Computed values

SiH3(NMe2) adsorbed on TiN(111), with a full layer of NH in the places of the next N, 1.08 intact molecules per nm² by r²SCAN+rVV10 (remark: an idealized termination) -> net charge of the adsorbed species by Bader partitioning 0.02 e, ΔΦ -0.08 eV
Rh(CH3C(O)CHC(CH2)O)(acac) adsorbed on Rh(111), acac: acetylacetonate by rev-vdW-DF2 -> net charge of the adsorbed species by Bader analysis -0.70 e, work function change upon adsorption at one adsorbate per 1.57 nm² -1.06 eV, highest-frequency harmonic mode of the adsorbate 3059 cm⁻¹
CH<sub>3</sub>NC(CH<sub>3</sub>)NCH on the (10-11) surface of ruthenium by rev-vdW-DF2 -> net charge of the adsorbed species by Bader analysis -0.67 e, work function change upon adsorption at one adsorbate per 0.93 nm² -1.40 eV, highest-frequency harmonic mode of the adsorbate 3069 cm⁻¹
atomic Cl adsorbed on fluorinated α-Al2O3(1-102), with 8.2 terminal F and 8.2 bridging F per nm², adsorbate loading of 0.82 per nm² by r²SCAN+rVV10 (remark: the surface is metastable, as it has a lower form; a bond of the surface opens) -> net charge of the adsorbed species by Bader partitioning -0.11 e, ΔE<sub>vac</sub> on adsorption -1.41 eV, absolute value of the Hirshfeld magnetic moment on the adsorbate 0.74 μ_B
bis(1-dimethylamino-2-methyl-2-propoxo)germanium adsorbed on bare Cu(111), coverage 0.67 per nm², intact by r²SCAN+rVV10 -> net charge of the adsorbed species by Bader partitioning 0.21 e, ΔΦ -1.62 eV
3-hexyne adsorbed on dried amorphous SiO2, with strained, exposed Si and 1.4 free OH per nm², coverage 0.69 per nm², intact by r²SCAN+rVV10 (remark: one small patch, and a learned potential made the glass; the surface is metastable, as it has a lower form; at best metastable, as a reacted form is lower in r2SCAN+rVV10) -> net charge of the adsorbed species by Bader partitioning 0.12 e, ΔE<sub>vac</sub> on adsorption -0.74 eV
NH adsorbed on Ir(111) by rev-vdW-DF2 -> net charge of the adsorbed species by Bader analysis -0.52 e, work function change upon adsorption at one adsorbate per 1.03 nm² -0.40 eV, highest-frequency harmonic mode of the adsorbate 3380 cm⁻¹
cyclic CCCHCHCH adsorbed on the Mo(111) surface by rev-vdW-DF2 -> net charge of the adsorbed species by Bader analysis -1.61 e, work function change upon adsorption at one adsorbate per 1.2 nm² -0.27 eV, highest-frequency harmonic mode of the adsorbate 3105 cm⁻¹
1,2,4-triazole adsorbed on bare Co(0001), 1.19 intact molecules per nm² by r²SCAN+rVV10 -> net charge of the adsorbed species by Bader partitioning 0.02 e, ΔΦ -0.69 eV, absolute value of the Hirshfeld magnetic moment on the adsorbate 0.05 μ_B
NH3 adsorbed on bare monoclinic ZrO2(-111), coverage 0.75 per nm², intact by r²SCAN+rVV10 -> net charge of the adsorbed species by Bader partitioning 0.07 e, ΔE<sub>vac</sub> on adsorption -0.56 eV
WF<sub>6</sub>(ads) on bare monoclinic-phase HfO<sub>2</sub>(001), 0.95 intact molecules per nm² by r²SCAN+rVV10 (remark: the surface is metastable, as it has a lower form; at best metastable, as a reacted form is lower in r2SCAN+rVV10; a bond of the surface opens) -> net charge of the adsorbed species by Bader partitioning -0.75 e, ΔE<sub>vac</sub> on adsorption 0.20 eV
HCl adsorbed on fluorinated bixbyite Y2O3(111), with 9.3 F per nm², coverage 0.52 per nm², intact by r²SCAN+rVV10 (remark: one of several forms of this termination; at best metastable, as a reacted form is lower in r2SCAN+rVV10; a bond of the surface opens) -> net charge of the adsorbed species by Bader partitioning -0.06 e, ΔE<sub>vac</sub> on adsorption 0.22 eV
CH<sub>2</sub>N on the (110) surface of tungsten by rev-vdW-DF2 -> net charge of the adsorbed species by Bader analysis -1.08 e, work function change upon adsorption at one adsorbate per 1.14 nm² -0.19 eV, highest-frequency harmonic mode of the adsorbate 3053 cm⁻¹
CH<sub>2</sub>CH on (010)-oriented NiSi with a mixed Ni/Si terminating layer (crystal axes chosen so that b < a < c) by rev-vdW-DF2 -> net charge of the adsorbed species by Bader analysis -1.41 e, work function change upon adsorption at one adsorbate per 1.16 nm² -0.28 eV, highest-frequency harmonic mode of the adsorbate 3040 cm⁻¹
NH<sub>3</sub> adsorbed on Cl-terminated Si(111), with one Cl on each top Si atom, 0.87 intact molecules per nm² by r²SCAN+rVV10 -> net charge of the adsorbed species by Bader partitioning 0.01 e, ΔE<sub>vac</sub> on adsorption 0.03 eV
benzotriazole adsorbed on bare RuAl(110), 1.00 intact molecules per nm² by r²SCAN+rVV10 -> net charge of the adsorbed species by Bader partitioning -0.88 e, ΔΦ -0.84 eV